According to HSE06+D3(BJ), As5Te7I (space group #1) has a calculated widest gap near the Fermi level of 0.607 eV and a calculated gap between filled and empty levels of 0.607 eV.
At the PBEsol level, the (010) CoPS surface (space group #31) (t_film = 4.4 Å) shows a work function of 5.20 eV.
At the PBEsol level, the (101) PdAuIn4 surface (space group #123) (t_film = 14.9 Å) shows a density of states within about 0.2 eV of the Fermi level of 0.432 states/eV per atom.
According to HSE06, the (100) CaAl2Te4 surface (space group #97) (t_film = 4.0 Å) has a mean distance to the nearest neighbour of 2.726 Å, a distance between the film's outermost nuclei of 2.657 Å and a shortest distance between two atoms of 2.627 Å.